DFT (r2SCAN) gives Sc$_{4}$SeS$_{4}$ [No. 12] (remark: metallic, and in good metals electrons carry most of the heat) a Pugh's ratio B/G of 1.50, a longitudinal elastic wave velocity (v$_{l}$) of 6.27 km/s, a shear-wave speed c$_{s}$ of 3.73 km/s, an average sound velocity of 4.13 km/s, a Debye characteristic temperature of 450 K and a minimum lattice thermal conductivity of 1.0 W/(m·K).
DFT (r2SCAN) gives Ba2Ga3Al4Si [P-4m2] (remark: metallic, and in good metals electrons carry most of the heat) a Pugh's ratio B/G of 1.42, a longitudinal elastic wave velocity (v$_{l}$) of 4.92 km/s, a shear-wave speed c$_{s}$ of 2.97 km/s, an average sound velocity of 3.28 km/s, a Debye characteristic temperature of 346 K and a minimum lattice thermal conductivity of 0.76 W/(m·K).
DFT (r2SCAN) gives La$_{3}$Ti$_{2}$N$_{6}$ [No. 139] (remark: metallic, and in good metals electrons carry most of the heat) a Pugh's ratio B/G of 2.09, a longitudinal elastic wave velocity (v$_{l}$) of 6.56 km/s, a shear-wave speed c$_{s}$ of 3.55 km/s, an average sound velocity of 3.96 km/s, a Debye characteristic temperature of 483 K and a minimum lattice thermal conductivity of 1.3 W/(m·K).
DFT (r2SCAN) gives Sc$_{2}$Pt$_{4}$AlGe [No. 38] (remark: metallic, and in good metals electrons carry most of the heat) a Pugh's ratio B/G of 2.67, a longitudinal elastic wave velocity (v$_{l}$) of 4.53 km/s, a shear-wave speed c$_{s}$ of 2.26 km/s, an average sound velocity of 2.54 km/s, a Debye characteristic temperature of 297 K and a minimum lattice thermal conductivity of 0.78 W/(m·K).
DFT (r2SCAN) predicts that ScCu$_{2}$P$_{2}$ [No. 164] (remark: metallic, and in good metals electrons carry most of the heat) has a Pugh's ratio B/G of 2.37, a longitudinal elastic wave velocity (v$_{l}$) of 6.06 km/s, a shear-wave speed c$_{s}$ of 3.15 km/s, an average sound velocity of 3.53 km/s, a Debye characteristic temperature of 422 K and a minimum lattice thermal conductivity of 1.1 W/(m·K).
DFT (r2SCAN) gives Ti$_{4}$GaP [No. 124] (remark: metallic, and in good metals electrons carry most of the heat) a Pugh's ratio B/G of 1.44, a longitudinal elastic wave velocity (v$_{l}$) of 7.24 km/s, a shear-wave speed c$_{s}$ of 4.34 km/s, an average sound velocity of 4.81 km/s, a Debye characteristic temperature of 575 K and a minimum lattice thermal conductivity of 1.4 W/(m·K).
DFT (r2SCAN) predicts that Sc2InB2 [Cmmm] (remark: metallic, and in good metals electrons carry most of the heat) has a Pugh's ratio B/G of 1.27, a longitudinal elastic wave velocity (v$_{l}$) of 6.74 km/s, a shear-wave speed c$_{s}$ of 4.18 km/s, an average sound velocity of 4.61 km/s, a Debye characteristic temperature of 561 K and a minimum lattice thermal conductivity of 1.4 W/(m·K).
DFT (r2SCAN) gives SrIr$_{2}$P$_{2}$ [No. 15] (remark: metallic, and in good metals electrons carry most of the heat) a Pugh's ratio B/G of 3.59, a longitudinal elastic wave velocity (v$_{l}$) of 4.68 km/s, a shear-wave speed c$_{s}$ of 2.11 km/s, an average sound velocity of 2.38 km/s, a Debye characteristic temperature of 264 K and a minimum lattice thermal conductivity of 0.69 W/(m·K).